Simulation summary

* InGaZnO4 (space group P2/m), Li on Zn's site next to N on O's site, Ga and Zn ordered in rows, charge +1, spin 1/2, on the O site with 2 Ga and 2 Zn at a mean 2.03 Å, about C1 symmetry, nucleus: Zn with 4 O at 1.95 to 2.21 Å, 2.34 Å from the atom with the most spin: PBEsol on HSE06 geometries (remark: this charge is never the stable one; the isotropic part lacks core polarization) a<sub>iso</sub>(⁶⁷Zn) 14.8 MHz, ⁶⁷Zn anisotropic hyperfine constant b (A∥ = a + 2b) 4.16 MHz
* wurtzite ZnO (space group P63mc), Cu on Zn's site next to a vacancy of Zn, charge -1, spin 1, about Cs symmetry, nucleus: Zn with 4 O at 1.95 to 2.02 Å, 3.26 Å from the atom with the most spin, mean of 2 alike: HSE06 (remark: the isotropic part lacks core polarization) a<sub>iso</sub>(⁶⁷Zn) -2.44 MHz, ⁶⁷Zn anisotropic hyperfine constant b (A∥ = a + 2b) 0.31 MHz